Simulation summary

According to HSE06+BSE, monoclinic C₇H₈S (P2₁, monoclinic) (+2.4% (010) biaxial strain) has a binding energy of the first direct exciton of 1.284 eV and an index of refraction at 589 nm (excitons included) of 1.863.
According to HSE06+BSE, monoclinic C₇H₉N (C2/c, monoclinic) (1.5 GPa) has a binding energy of the first direct exciton of 2.357 eV, an optical gap (lowest bright exciton) of 3.780 eV and an index of refraction at 589 nm (excitons included) of 1.881.
According to HSE06+BSE, rhombohedral strontium bismuth tin oxide (SrBi₂SnO₆) (R3, rhombohedral) (-2.4% (10-10) biaxial strain) has a binding energy of the first direct exciton of 0.451 eV and an index of refraction at 589 nm (excitons included) of 2.254.
At the HSE06+BSE level, rhombohedral Sc₂AsPO₆ (R3m, rhombohedral) shows a binding energy of the first direct exciton of 1.147 eV, an optical gap (lowest bright exciton) of 3.862 eV and an index of refraction at 589 nm (excitons included) of 2.026.